DFT results

At the PBEsol+DMFT at 600 K level, Nb5N6 (space group P63/mcm) shows a minimum of the magnetic-ion character at the VBM and at the CBM (DMFT, 0 if gapless or if the gap is set by a wide band) of 0.00 %.

At the r2SCAN level, Tl₂HgSiSe₄ (space group I-42m, No. 121) shows an average volume per atom of 27.7 Å3/atom.

At the derived from DFT (r2SCAN) level, tetragonal AgGaS₂ shows an energy gap E_g of the r²SCAN calculation used as input to G₀W₀ of 1.61 eV.

According to r2SCAN, half-Heusler TiIrSb (space group F-43m) has an average volume per atom of 19.3 Å3/atom.

According to r2SCAN+rVV10, a (110)-oriented surface of ZrCoBi intermetallic (space group F-43m, No. 216) (treated as non-magnetic) has a specific surface energy of 1.83 J/m2.

According to HSE06, AgInSiSe₄ (space group I-4, No. 82) has an average volume per atom of 26.3 Å3/atom.

According to r2SCAN+rVV10, TmNiI (thulium nickel iodide) (space group P-3m1, No. 164) (remark: 4f moments left out; the magnetic order is undecided) has a net magnetic moment μ of 0.04 μB per atom.

At the r2SCAN level, a (105)-oriented surface of Ti₅In₄Ga intermetallic (space group P4/mmm, No. 123) shows a specific surface energy of 1.15 J/m2.